{"compound": "Cs2PbSn2Te4", "space_group": "C2/m", "system": "(010) surface, 8.8 Å film", "method": "HSE03", "computed minimum direct band gap [eV]": 1.324}
{"compound": "KNO₂", "space_group": "P2₁/c, no. 14", "method": "DFT-r2SCAN", "computed minimum direct band gap [eV]": 3.024}